DD-r2SCAN run on zinc-blende ZnS, Ag(Zn) defect, net spin 2 μB at charge +1 and 1 μB at charge 0 (remark: such values missed their lab check) finished: effective phonon frequency ħΩ for charge state +1 in the +1/0 configuration coordinate diagram = 14 meV, structural relaxation energy of the q = 0 state from the atomic positions of the q = +1 state = 0.20 eV, mean number of phonons emitted (Huang–Rhys factor) on relaxing in charge state 0 from the charge +1 geometry = 9.3, effective phonon frequency ħΩ for charge state 0 in the +1/0 configuration coordinate diagram = 16 meV, spectral width of the emission at T = 0 K (e⁻ capture, initial q = +1) = 0.17 eV
r2SCAN on HSE06 geometries run on β-gallia, nearest-neighbor Ca(Ga)–Hf(Ga) pair, charge +1, spin 1/2, on the Ga site with 6 O at a mean 2.00 Å and the Ga site with 6 O at a mean 2.00 Å, about C1 symmetry, nucleus: O with 3 Ga at 1.86 to 1.95 Å, 2.75 Å from the atom with the most spin (remark: in a test radical the isotropic part was over 25% off the all-electron value) finished: isotropic part of the ¹⁷O hyperfine tensor = -10.4 MHz, ¹⁷O anisotropic HFCC A_aniso (A∥ = A_iso + 2A_aniso) = -10.7 MHz